DFT results

Crystal; Space group; Case; Theory; Remark; Result; measured
GeSi3O8; P2/m; neutral O interstitial, 48-atom cell, from the pure elements; SevenNet-l3i5 (machine-learned potential); -; defect formation energy 4.10 eV; -
wurtzite InP; P63mc; (11-20) surface, 6.3 Å film; vdW-DF-cx; -; ionization potential (IP) 5.47 eV; InP (phase not stated): ionisation energy = 5.69 eV (photothreshold)
Pt2SSeTe2; P3m1; 2D sheet, number of layers: 3; DFT (PBEsol); -; DOS within ~0.2 eV of E_F 0.299 states/eV per atom; -
yttrium niobate; P2/c; -; WC; -; calculated min. direct gap 3.710 eV; YNbO4 (C2/c): band gap = 4.1 eV
MnIn2O4; Fd-3m; neutral manganese-on-indium antisite defect, supercell of 28 atoms; MS2; -; calculated HOMO-LUMO gap 0.067 eV; -
TaNbSn4Se12; -; sheet; PBE+rVV10L; -; DOS within ~0.4 eV of E_F 0.283 states/eV per atom; -
phenacite-type germanium nitride (0001) surface; -; 4.7-Å-thick slab; DFT (PBE); -; electron affinity χ 5.77 eV; -
1T-PtSe2; P-3m1; Te substituting for Se, 1 in 18; DFT-LDA; doubtful: it includes the strain energy of another functional's geometry; energy of substitution 0.14 eV; -
CuInPI; I212121; -; hybrid DFT (HSE06); -; "calculated max. energy gap near E_F 1.042 eV; calculated HOMO-LUMO gap 1.042 eV"; -
α-tungsten monoboride (110) surface; -; 5.5-Å-thick slab; DFT-LDA; -; "average nearest-neighbor distance ⟨d_NN⟩ 2.047 Å; extent of the slab's atomic coordinates along the surface normal 4.427 Å; shortest interatomic distance 1.805 Å"; -
Janus SnSSe; P3m1; 2D sheet, number of layers: 2; HSE06@PBE; doubtful; ionization potential (IP) 6.82 eV; -
PtPdSi2; Pmc21; (010) surface, 18.2 Å film; DFT (PBE); -; DOS within ~0.2 eV of E_F 0.422 states/eV per atom; -
B31 nickel monosilicide (100) surface; -; 7.8-Å-thick slab; DFT (PBE); -; "average nearest-neighbor distance ⟨d_NN⟩ 2.286 Å; extent of the slab's atomic coordinates along the surface normal 6.857 Å; shortest interatomic distance 2.249 Å"; -
SnPS3; R-3; sheet, 1 layer; rev-vdW-DF2; -; calculated min. direct gap 1.862 eV; -
Si7CGe6; R3m; neutral silicon monovacancy (site 3 of 7), 42 atoms per supercell, pure elements as reference; DFT (r2SCAN); doubtful: it includes the strain energy of another functional's geometry; defect formation energy 0.77 eV; -
CuGaSTe (11-20) surface; R3m; 6.0-Å-thick slab; DFT (PBEsol); -; "average nearest-neighbor distance ⟨d_NN⟩ 2.319 Å; extent of the slab's atomic coordinates along the surface normal 4.487 Å; shortest interatomic distance 2.207 Å"; -